Computed values

Task: estimate the DFT (PBEsol) result for a vacancy on N's site in wurtzite AlN [P63mc] (charge +3) (remark: a lower structure may have been missed; this charge state may not be the stable one).
Answer: vacancy–Al distance (3 nearest Al atoms) 2.26 Å and vacancy–Al distance (4th nearest Al atom) 2.55 Å